| Compound | System | Theory | Remark | Result |
|---|---|---|---|---|
| bare W(110) | reaction [C4H9S]* + Ru(tmm)(CO)3 → [C4H9S]Ru(tmm)(CO)2* + CO (Ru(tmm)(CO)3 = tricarbonyl(trimethylenemethane)ruthenium) at a full inhibitor layer of butanethiol (bound by BuSH → C4H9S* + ½ H2; 6.1 per nm²), 1.48 nm² cell | r²SCAN+rVV10 | not checked against measurements; from a constrained structure, not a true saddle | transition-state level, with the zero of energy at the separated reactants 8.12 eV; ΔE‡ (from the adsorbed state) 8.45 eV |
| bare amorphous HfO<sub>2</sub> surface | reaction O-[C3H9Si]* + Hf(NMe2)4 → O-Hf(NMe2)3* + [C3H9Si]NMe2 (Hf(NMe2)4 = tetrakis(dimethylamido)hafnium) at a full inhibitor layer of (dimethylamino)trimethylsilane (bound by SiMe3(NMe2) → SiC3H9* + C2H6N*; 0.8 per nm²), surface cell area 1.19 nm² | HSE06-D3(BJ)//r²SCAN+rVV10 | not checked against measurements; one patch of a glass that a learned potential made | transition-state level, with the zero of energy at the separated reactants -0.79 eV; ΔE‡ (from the adsorbed state) 1.32 eV; ΔE<sub>rxn</sub> (separated reactants → adsorbed products) -2.30 eV; overall reaction energy, separated reactants to separated products -1.24 eV |
| methylated amorphous SiO2 (a model of SiOCH), with 2.8 Si-CH3 and 1.4 OH per nm² | reaction OH* + Si(nBu)(OH)3 → C4H11O3Si* + H2O (Si(nBu)(OH)3 = butyltrihydroxysilane), 1.45 nm² cell | ωB97M-V//r²SCAN+rVV10 with a CCSD(T) cluster correction | r2SCAN+rVV10 missed its lab check on barriers; one patch of a glass that a learned potential made; the slab may have a lower form | transition-state level, with the zero of energy at the separated reactants 0.47 eV |
| clean TiN(100) | reaction [C8H17O3P]H* + MoCl5 → [C8H17O3P]MoCl4* + HCl at a full inhibitor layer of octylphosphonic acid (bound by OctPO3H2 → PC8H18O3* + ½ H2; 5.0 per nm²), surface cell area 1.78 nm² | optB88-vdW//r²SCAN+rVV10 | not checked against measurements; a higher saddle may lie on the way | transition-state level, with the zero of energy at the separated reactants 0.55 eV |
| bare Cu(110) | reaction [C6H6N]* + MoO2Cl2 → Cl* + [C6H6N]MoO2Cl at a full inhibitor layer of aniline (bound by aniline → C6H6N* + ½ H2; 3.7 per nm²), 1.08 nm² cell | optB88-vdW//r²SCAN+rVV10 | not checked against measurements; from a constrained structure, not a true saddle; the top may be a constrained point on the way into the layer | transition-state level, with the zero of energy at the separated reactants -0.15 eV |
| clean Ru(0001) | reaction Hf(NMe2)4 → C8H23HfN4* + H* (by C-H scission; Hf(NMe2)4 = tetrakis(dimethylamido)hafnium) at a full inhibitor layer of pentanenitrile (bound by BuCN → C5H8N* + ½ H2; 2.5 per nm²), surface cell area 1.57 nm² | r²SCAN+rVV10 | not checked against measurements | transition-state level, with the zero of energy at the separated reactants -0.29 eV; ΔE‡ (from the adsorbed state) 0.58 eV; ΔE<sub>TS</sub> = E<sub>TS</sub>(with inhibitor) − E<sub>TS</sub>(without inhibitor), best site on each surface 3.29 eV; ΔE<sub>rxn</sub> (separated reactants → adsorbed products) -0.74 eV |